Calculated properties

RuPt₂NiGe₄ (space group Pm)
functional: DFT (PBEsol)
cell volume per atom: 15.2 Å³/atom